Computed values

## CsSr7Ni12 (space group P3m1)
r²SCAN+rVV10 results
remark: the magnetic order is undecided
largest site-resolved magnetic moment: 0.47 μB
magnetization: 0.07 T
abs(P(E_F)): 31 %
lowest energy among non-FM spin configurations, referenced to FM: 1 meV per magnetic atom

## dichromium carbide (space group Pnnm)
DFT (r2SCAN) results
largest site-resolved magnetic moment: 1.89 μB
magnetization: 0.00 T
abs(P(E_F)): 0.00 %
lowest energy among non-FM spin configurations, referenced to FM: -76 meV per magnetic atom

## MnV2Se3 (space group P63/mcm)
DFT (r2SCAN) results
largest site-resolved magnetic moment: 4.33 μB
magnetization: 0.00 T
lowest energy among non-FM spin configurations, referenced to FM: -186 meV per magnetic atom

## Fe2AlSi (space group Fm-3m)
DFT (r2SCAN) results
remark: the magnetic order is undecided
largest site-resolved magnetic moment: 0.20 μB
magnetization: 0.10 T
abs(P(E_F)): 54 %
lowest energy among non-FM spin configurations, referenced to FM: 2.9 meV per magnetic atom

## Ni2Pt2H (space group R-3m)
DFT (r2SCAN) results
largest site-resolved magnetic moment: 0.72 μB
magnetization: 0.00 T
abs(P(E_F)): 0.00 %
lowest energy among non-FM spin configurations, referenced to FM: -14 meV per magnetic atom

## LiMgMnV6O12 (space group Imma)
hybrid DFT (HSE06) results
remark: the magnetic order is undecided
largest site-resolved magnetic moment: 3.99 μB
magnetization: 0.31 T
lowest energy among non-FM spin configurations, referenced to FM: -19 meV per magnetic atom

## La3O (space group P63/mcm)
DFT (r2SCAN) results
largest site-resolved magnetic moment: 0.13 μB
magnetization: 0.02 T
abs(P(E_F)): 16 %

## K4WTcSb2F24 (space group Pmmm)
DFT (r2SCAN) results
remark: the magnetic order is undecided
largest site-resolved magnetic moment: 1.71 μB
magnetization: 0.07 T